First-principles data

With HSE06, we obtain for a neutral O vacancy (site 2 of 3) in BaGaP2O8 in C2/m (36-atom cell) a density of states within about 0.4 eV of the Fermi level of 0.350 states/eV per atom.

Calculations on Cu₃PdSn₄Sr₂ in P4̄m2, #115 with r2SCAN yield a lattice constant a of 4.596 Å and a lattice constant c of 10.64 Å.

With HSE06, we obtain for TiIrCuAl in F-43m a density of states within about 0.4 eV of the Fermi level of 0.554 states/eV per atom.

With LDA, we obtain for Si substituting for As in a sheet of InAsS3 (1 in 4) (remark: doubtful: it includes the strain energy of another functional's geometry) a substitution energy of -0.4 eV.

With PBEsol, we obtain for the (311) L12 Pt₃Ti surface (4.7 Å film) a surface energy of 2.4 J/m2.

With r2SCAN, we obtain for the point defect As(Al) in γ-AlTi in P4/mmm, #123 (6.25% As) a lattice constant a of 2.810 Å, a lattice constant c of 4.051 Å, a mean distance from the doped site to its 12 nearest neighbours of 2.822 Å and a change in volume per atom of -0.423 %.

Calculations on the (100) MgS₃Zn₂ surface in I4̄m2, #119 (3.8 Å film) with HSE06@PBE yield an electron affinity of 3.0 eV.

With HSE06, we obtain for the point defect Sb(Bi) in Ag₅BiMg₄ in P4/mmm, #123 (1 in 4) a substitution energy of 0.1 eV.

With HSE06, we obtain for Fe4Pt in I4/m a net moment of 2.5 μB/atom.

Calculations on AsK in P2₁2₁2₁, #19 with HISS yield a computed smallest direct gap of 1.537 eV.

Calculations on an isolated sheet of ordered GaTe₀.₅Se₀.₅ in P6₃mc, #186 (3 layers) with LDA (remark: doubtful) yield an ionization energy of 5.7 eV.

With PBEsol, we obtain for S substituting for Se (site 3 of 4) in Li2ZnGeSe4 in Pc (1 in 16) a substitution energy of -0.3 eV.

With HSE06, we obtain for CaGe₂Ir₂ in I4/mmm, #139 a density of states within about 0.4 eV of the Fermi level of 0.233 states/eV per atom.

Calculations on the point defect V(In)× (site 2 of 4) in AsGaIn₂P₂ in Pm, #6 (24-atom cell, from the pure elements) with r²SCAN+D4 yield a defect formation energy of 4.4 eV.

With r2SCAN, we obtain for Cu₂FePt₃ in Cmmm, #65 a volume of 14 Å³/atom.

Calculations on the point defect V(H)× (site 3 of 4) in AgCN₄H₄ in P1̄, #2 (40-atom cell) with LDA yield a net spin moment of the cell of 1 μB.